Calculated properties

With r²SCAN, we obtain for a (10$\bar{1}$0)-oriented Al$_3$PdRh$_2$Zr$_3$ surface (P$\bar{6}$2m) (6.2 Å film) a ⟨d$_{NN}$⟩ of 2.606 Å, a z$_{max}$ − z$_{min}$ of the slab's atomic positions of 4.687 Å and a minimum distance between any two atoms of 2.533 Å. With GGA-PBEsol, we obtain for a (100)-oriented film of Al$_2$Ir$_2$La (about 8 Å thick (on the ordered crystal's own axes), with In for the outermost Al) a ⟨d$_{NN}$⟩ of 2.586 Å, a distance between the outermost atomic planes of 7.566 Å and a minimum distance d$_{min}$ from a substitution site to any atom in the rest of the slab of 2.644 Å.